When InCu$_7$O$_4$ (P2/m) (+3% biaxial strain in the (100) plane) is calculated with PBE+U, the mean electron effective mass is 0.25 electron masses.
When a freestanding sheet of InGaNb$_2$S$_4$Se$_4$ (on the lattice of ScInNb2S4Se4) is calculated with DFT (PBE) (remark: doubtful: the gap is so narrow that the bands may be crossed or inverted), the calculated smallest direct gap is 0.040 eV.
We ran HSEsol on ZnSn$_3$O$_4$ (I4mm) (+2% uniaxial strain along [001], other dimensions held) (remark: doubtful: the k-points may have missed a band edge, or a crossing of bands) and found that its calculated smallest direct gap is 2.683 eV.
We ran DFT (LDA) on GaB$_3$N$_2$P$_2$ (Imm2) (+0.8% biaxial strain in the (010) plane) and found that its energy relative to the unstrained cell is 1.753 meV/atom and its mean in-plane stress, positive in tension is 2.541 GPa.
When MgZnSn2O6 (Pmc21) is calculated with rigid-ion Morse (force field) (remark: without LO-TO splitting), the highest zone-center phonon frequency is 785 cm⁻¹.
When Li$_2$PdH$_4$ (I4/mmm) is calculated with PET-OMAD-S (machine-learned potential), the bulk modulus is 35 GPa.
When Mo3SnS5Se3 (P3m1) is calculated with PBE+D3(BJ), the volume is 19.3 Å³ per atom.
When HfNb$_2$Fe$_3$Ga$_6$ (Immm) is calculated with DFT (PBE), the volume is 15.1 Å³ per atom.